Q: What does PBEsol give for Cl_O (site 3 of 3) in CsNbO8P2 in No. 12 (1/24 substitution)?
A: The total magnetization of the cell is 1 Bohr magnetons and the maximum site-projected spin moment is 0.311 Bohr magnetons.

Task: estimate the r2SCAN+rVV10 result for the (100) Sb2ScY surface in No. 59 (8.4 Å thin film).
Answer: calculated band gap Eg 0.0 eV

Task: estimate the HSE06 result for Bi substituting for Te in a sheet of TeSe2 (1 in 12) (remark: doubtful: the cells may differ in a second way, such as a distortion that only some of them made, so their differences needn't come from the stated change).
Answer: lattice constant a 4.080 angstrom, lattice parameter b 5.211 angstrom, thickness t measured between outermost atomic centres 1.920 angstrom and ΔA_atom/A_atom 5.446 %

Task: estimate the r2SCAN+SOC result for Pd7SnTe8 in No. 10 (middle impurity pair) (remark: doubtful: it includes the strain energy of another functional's geometry).
Answer: energy change ΔE on forming the pair from isolated defects -0.239 eV

Task: estimate the PBEsol result for Ag2CaSe2 in No. 164.
Answer: heat of formation -0.8 eV per atom

Task: estimate the PBEsol result for Hg_Au in a sheet of Au2F8Sn (1/6 substitution).
Answer: electron affinity (EA) 7.9 eV

Q: What does PBEsol give for Na_Ca (next to 5 Ca, 8 Mg and 1 Sc) in Ca3Mg4Sc in No. 123 (1/12 substitution)?
A: The lattice constant a is 3.732 angstrom, the lattice parameter c is 16.11 angstrom, the mean dopant-site bond length (CN = 14) is 3.544 angstrom and the volume change per atom is -0.349 %.

Q: What does r²SCAN give for the (11-20) AsLa2Ni2P surface in No. 187 (8.1 Å thin film)?
A: The ⟨dNN⟩ is 2.493 angstrom, the z_max − z_min of the slab's atomic positions is 6.459 angstrom and the shortest interatomic distance is 2.234 angstrom.

Task: estimate the LDA result for As_Pb in Ag5O6Pb2 in No. 162 (x_As = 25%).
Answer: density of states N(E) averaged over approximately EF ± 0.4 eV 0.086 states/eV per atom

Q: What does PBEsol give for As_N in MgNZr3 in No. 221 (1/8 substitution)?
A: The density of states N(E) averaged over approximately EF ± 0.4 eV is 0.613 states/eV per atom.

Q: What does SCAN give for Ga6LaY2 in No. 166?
A: The density of states N(E) averaged over approximately EF ± 0.4 eV is 0.426 states/eV per atom.

Task: estimate the OFR2 result for a (001)-oriented film of Nb3Ti3Zr (≈15-Å-thick layer with the outermost Zr substituted by Ta, indices in the ordered crystal's lattice basis).
Answer: density of states N(E) averaged over approximately EF ± 0.2 eV 1.398 states/eV per atom